Computed values

Compound	Space group	Theory	Result
Ca2MgPd4Sn3 intermetallic	P-4m2	r2SCAN	Mg quadrupolar coupling constant CQ (absolute value) 2.98 MHz; highest nuclear quadrupole resonance frequency of magnesium 0.895 MHz
C8H14N4OS	P-1	r²SCAN+rVV10	S quadrupolar coupling constant CQ (absolute value) 36.5 MHz; highest nuclear quadrupole resonance frequency of sulfur 20.5 MHz
Mg4Pd7Ga6 intermetallic	Im-3m	r2SCAN	Ga quadrupolar coupling constant CQ (absolute value) 11.9 MHz; highest nuclear quadrupole resonance frequency of gallium 5.93 MHz
MgIn5Ga2	I4/mmm	r2SCAN	Ga quadrupolar coupling constant CQ (absolute value) 4.35 MHz; highest nuclear quadrupole resonance frequency of gallium 2.18 MHz